Calculated properties

Crystal; System; Method; Remark; Result
underdense amorphous InGaZnO₄ of density 4.75 g/cm³; "O atom (of a hydroxyl; neighbours Ga at 1.85 Å (which has 4 O), In at 2.40 Å (5 O), In at 2.46 Å (5 O); H at 1.009 Å; 1.01 Å from the defect) at interstitial H (charge -1; as a hydroxyl; nearest metals Ga at 2.4 Å, Zn at 2.5 Å, In at 2.5 Å, Zn at 3.0 Å and In at 3.0 Å)"; LAK ΔSCF on r²SCAN geometries; "a learned potential made the glass; it may ionize in a larger cell; metals trap two of the electrons, and in HSE06 such forms are almost never as stable as charge +1; without the cell's charged background, about 0.2 eV higher per unit of positive charge"; ΔEB(O 1s) with respect to the pristine-film O average 1.28 eV
amorphous In-Ga-Zn-O (In:Ga:Zn = 3:1:2); O atom (neighbours Zn at 1.90 Å (which has 4 O), In at 2.05 Å (5 O), In at 2.08 Å (6 O)), quenched, defect-free, sample ID 7; LAK ΔSCF on r²SCAN geometries; "not checked against measurements; a learned potential made the glass"; ΔEB(O 1s) with respect to the pristine-film O average -0.22 eV
dried amorphous SiO2, with strained, exposed Si and 1.4 free OH per nm²; O atom (bonded to C, and to Si of the surface) of intact adsorbed acetylacetone (enol), coverage 0.69 per nm²; r²SCAN ΔSCF on r²SCAN+rVV10 geometries; "not checked against measurements; one small patch, and a learned potential made the glass; the surface is metastable, as it has a lower form; at best metastable, as a reacted form is lower"; "shift in oxygen 1s binding energy from that of oxygen bonded to carbon in acetylacetone vapor 1.60 eV; initial-state part of the O 1s shift (relative to O bonded to C in gaseous Hacac) 2.11 eV; final-state (screening) part of the O 1s shift (relative to O bonded to C in gaseous Hacac) -0.51 eV"
amorphous In-Ga oxide (In:Ga = 1:1); "O atom (neighbours Ga at 1.91 Å (which has 5 O), In at 2.09 Å (4 O), In at 2.13 Å (5 O); 3.06 Å from the defect) at an O vacancy (charge 0; the missing O was bonded to 2 In and 1 Ga; nearest metals In at 1.8 Å, In at 2.3 Å, Ga at 3.0 Å, Ga at 3.1 Å and Ga at 3.3 Å)"; LAK ΔSCF on r²SCAN geometries; "not checked against measurements; a learned potential made the glass"; ΔEB(O 1s) with respect to the pristine-film O average -0.56 eV
amorphous In-Ga-Zn oxide (In:Ga:Zn = 1:3:6); "O atom (neighbours Ga at 1.84 Å (which has 4 O), Ga at 1.96 Å (3 O), Zn at 2.08 Å (4 O), Zn at 2.14 Å (5 O); 3.02 Å from the defect) at an O vacancy holding two H (charge 0; as two H on metals; the missing O was bonded to 1 Ga and 3 Zn; nearest metals Zn at 2.0 Å, Zn at 2.1 Å, Ga at 2.6 Å, Zn at 2.8 Å and Zn at 3.3 Å)"; r²SCAN ΔSCF; "not checked against measurements; a learned potential made the glass"; ΔEB(O 1s) with respect to the pristine-film O average 0.64 eV
Al2O3 on Si(001); "O atom (bonded to 2 Si at 1.72 to 1.73 Å and 1 Al at 1.97 Å; 0.2 Å into the amorphous Al2O3 from the interface) in a stack"; HSE06 ΔSCF; "atoms' shifts narrowly missed their lab check; one small model of the interface"; ΔBE(O 1s) vs. the amorphous Al₂O₃ interior mean 0.73 eV
Si2N2O on Si(001); "added O atom (bonded to 1 H at 0.97 Å and 1 Si at 1.59 Å with an angle of 122°; 3.9 Å into the amorphous Si2N2O from the interface) at a Si dangling bond (backed by two N and one O) with added OH (charge 0; 3.9 Å into the amorphous Si2N2O from the interface) in a stack"; HSE06 ΔSCF; "atoms' shifts narrowly missed their lab check; one small model of the interface"; ΔBE(O 1s) vs. the interior mean of defect-free amorphous Si₂N₂O 0.22 eV
HfO2/SiO2 on Si(001); "O atom (bonded to 2 Si at 1.59 to 1.65 Å with an angle of 136°; 2.7 Å from the defect's centre; 0.6 Å into the amorphous SiO2 from the SiO2/HfO2 interface nearest the channel's upper face) at an O vacancy (charge 0; 2.7 Å into the amorphous SiO2 from the SiO2/HfO2 interface nearest the channel's upper face) in a stack"; HSE06 ΔSCF; "atoms' shifts narrowly missed their lab check; one small model of the interface"; O 1s core-level shift relative to the same atom in the defect-free structure -0.34 eV
amorphous In-Ga-Zn-O (In:Ga:Zn = 10:1:1); "O atom (neighbours In at 2.08 Å (which has 5 O), In at 2.17 Å (5 O), In at 2.31 Å (6 O), In at 2.42 Å (6 O); 2.47 Å from the defect) at an O vacancy (charge +2; the missing O was bonded to 4 In; nearest metals In at 2.3 Å, In at 2.4 Å, In at 2.4 Å, In at 2.8 Å and In at 3.4 Å)"; HSE06 ΔSCF on r²SCAN geometries; "not checked against measurements; a learned potential made the glass; without the cell's charged background, about 0.2 eV higher per unit of positive charge"; ΔEB(O 1s) with respect to the pristine-film O average -0.06 eV
all-amorphous HfO₂-on-In₃GaZn₂O₈ stack; "O atom (bonded to 1 H at 0.99 Å, 1 Ga at 2.08 Å, 1 In at 2.27 Å and 1 Hf at 2.33 Å; bonded to the added H; 2.0 Å into the amorphous In3GaZn2O8 from the interface) at N on O's site with added H (charge +3; spin moment 1 μB; 1.8 Å into the amorphous In3GaZn2O8 from the interface) in a stack"; r²SCAN ΔSCF on HSE06 geometries; "atoms' shifts narrowly missed their lab check; one small model of the interface; the mean of any spin-split line; includes a wider rearrangement of the stack; atoms move off their sites; a lower structure may be missing"; O 1s core-level shift relative to the same atom in the defect-free structure 2.24 eV
hydroxylated (1̄11) face of monoclinic-phase ZrO₂ bearing 4.5 bridging OH groups per square nanometer; "O atom (bonded to H and C, and to Zr of the surface; donating an H bond to O) of intact adsorbed acetylacetone (enol), 0.75 nm⁻² coverage"; HSE06 ΔSCF on r²SCAN+rVV10 geometries; "not checked against measurements; at best metastable, as a reacted form is lower; a bond of the surface opens"; core-level O 1s binding-energy shift (relative to O bonded to H and C in gaseous Hacac) -1.00 eV
Si(100)-(2×1):H,OH with one of each on every dimer and all OH along the same edge of the row; "O atom (in C7H6O; bonded to C, and to Si of the surface) of reacted benzaldehyde (inserted into a surface Si-Si bond), 0.85 nm⁻² coverage"; HSE06 ΔSCF on r²SCAN+rVV10 geometries; "not checked against measurements; other products may be lower"; core-level O 1s binding-energy shift (relative to O bonded to C in gaseous benzaldehyde) -1.28 eV
tetragonal rutile SnO₂; tin-site niobium, charge +1, atom: O with 1 Nb at 1.99 Å and 2 Sn at 2.11 to 2.12 Å, 2.0 Å from the defect; PBEsol ΔSCF on r²SCAN geometries; such values missed their lab check; O 1s BE shift vs. pristine crystal 0.43 eV
amorphous In-Ga-Zn oxide (In:Ga:Zn = 1:4:1); "O atom (neighbours Ga at 1.84 Å (which has 5 O), Zn at 1.99 Å (4 O), In at 2.20 Å (6 O), In at 2.52 Å (6 O); 3.57 Å from the defect) at interstitial H (charge -1; as H on metal; nearest metals Ga at 1.6 Å, Ga at 2.2 Å, Ga at 3.2 Å, Ga at 3.3 Å and In at 3.4 Å)"; r²SCAN ΔSCF; "not checked against measurements; a learned potential made the glass; usually not the lowest form at this charge; includes a lasting rearrangement of the glass; without the cell's charged background, about 0.2 eV higher per unit of positive charge"; ΔEB(O 1s) with respect to the pristine-film O average -0.51 eV
amorphous In-Ga-Zn-O (In:Ga:Zn = 3:1:1); "O atom (neighbours Ga at 1.82 Å (which has 5 O), Zn at 1.93 Å (4 O), In at 2.11 Å (5 O); 2.78 Å from the defect) at an O vacancy (charge +2; the missing O was bonded to 2 In and 1 Zn; nearest metals In at 2.6 Å, In at 2.6 Å, Zn at 2.9 Å, Ga at 3.1 Å and In at 3.5 Å)"; r²SCAN ΔSCF; "not checked against measurements; a learned potential made the glass; includes a lasting rearrangement of the glass; without the cell's charged background, about 0.2 eV higher per unit of positive charge"; ΔEB(O 1s) with respect to the pristine-film O average -0.32 eV
clean Co(0001); "O atom (in Cl2MoO; bonded to Mo, and to 2 Co of the surface) of the adsorbed product of the step MoO2Cl2 → MoOCl2* + O*, 1.19 nm⁻² coverage"; r²SCAN ΔSCF on r²SCAN+rVV10 geometries; "not checked against measurements; the product may have lower forms"; "O 1s binding energy plus the adsorbate-free surface's work function minus the 1s binding energy of O bonded to Mo in gaseous MoO₂Cl₂ -2.83 eV; O 1s binding-energy shift excluding final-state relaxation, relative to O bound to Mo in gaseous MoO₂Cl₂ and aligned to the vacuum level by adding the adsorbate-free work function 0.28 eV; final-state effect on the O 1s core-electron binding energy shift from O bonded to Mo in gaseous MoO₂Cl₂, with energy scales aligned by adding the adsorbate-free surface's work function -3.11 eV"